When SrBiHfO4 [I4mm] is calculated with r2SCAN, intrinsic part, bands filled at 300 K, the r²SCAN intrinsic SHC for a spin current polarized along its flow direction is 28 ħ/e S/cm and the σSH (r2SCAN) is -11 ħ/e S/cm.

When LuBiB15C11N15H26Te3 [P1] is calculated with HSE06 with spin-orbit coupling, the energy gap Eg from the HSE06 hybrid functional with spin–orbit interaction is 0.36 eV, the VB-edge spin splitting Δv from HSE06 is 0.000 meV, the linear-in-k spin-splitting parameter of the valence band edge from HSE06 is 0.06 eV Å, the Rashba contribution to the spin texture at the valence band edge (HSE06) is 50 %, the proportion of spin along one axis at the top of the valence band (HSE06 functional) is 100 % and the overall proportion of VBM spin polarization along one axis from HSE06 is 52 %.

When Pb₁₂Bi₂Se₁₅ [I4/m] is calculated with r2SCAN+rVV10, the electron effective mass in the lightest direction is 0.21 m₀, the maximum directional electron effective mass is 0.53 m₀, the splitting between the lowest and next conduction bands at the conduction band minimum is 0.58 eV, the closest approach in energy of the next band to the lowest conduction band in the vicinity of the CBM is 0.39 eV, the absolute CBM offset between spin channels is 0.00 eV and the hole effective mass in the lightest direction is 0.29 m₀.

When Ag3SnGe3SiP6 [I222] is calculated with DFT-HSE06, the calculated energy band gap is 0.97 eV.

When CuZn2GaTe4 [I-42m] is calculated with DFT-r2SCAN, the heat of formation is -0.45 eV per atom.

We ran DFT-r2SCAN on ZnBeS₂ [P4̄m2] and found that its electronic dielectric permittivity εel (r2SCAN meta-GGA) is 5.21.

When LuCu [Cmcm] is calculated with r2SCAN+rVV10, the width of the energy window where the principal components of Re ε differ in sign is 0.00 eV, the CIE 1976 a,b chroma is 11, the CIE L* is 83, the a* (+ red, − green) is -3, the yellowness (b*) is 10 and the lowest of the three principal plasma energies is 3.94 eV.

When PbGa₂O₅ [C2/c] (wavelength: 355, thickness: 2000, diameter: 80, bias: 5, gap: HSE06, bands: hse06) is calculated with HSE06, with r2SCAN's spin-orbit correction, the calculated bandgap of the photodiode absorber is 2.41 eV.

When pyrite cobalt disulfide is calculated with DFT-r2SCAN, the maximum local moment m_max is 1.05 μB, the saturation magnetization is 0.28 T, the absolute spin polarisation at the Fermi level is 100 % and the energetic preference for ferromagnetism over the lowest-lying alternative ordering is 68 meV per magnetic atom. In experiments on it, the ordered moment is 0.9 μB (pyrite type, for Co, neutron diffraction and NMR) and the saturation moment per atom is 0.28 μB (bulk, printed per Co atom).

When In₆Ga₄Te₂₅ [C2/m] is calculated with an independent-particle absorption spectrum (r2SCAN+rVV10, shifted to HSE06's gap), the long-wavelength birefringence in the independent-particle approximation is 0.898, the spread of the absorption onset energy E_onset between polarisations is 0.18 eV, the long-wavelength refractive index (IPA) is 3.58, the ion-clamped dielectric constant within the independent-particle approximation (IPA) is 12.82, the maximum theoretical power conversion efficiency (PCE) of a solar absorber layer 50 nm thick is 11.4 % and the calculated offset of the absorption edge above Eg is 0.60 eV.

When CuAu₃Ga₂Al₂Te₈ [P4̄] is calculated with DFT-r2SCAN, the magnetization M is 0.00 μB per atom.

We ran DFT-r2SCAN on Zn₂Ge₃O₈ [P4₃32] and found that its ρ_calc is 5.71 g/cm³, its energy relative to competing phases is 5 meV per atom and its cohesive energy of the solid is 4.65 eV per atom. Measurements on it find a density of 5.72 g/cm³ (ordered spinel, X-ray density).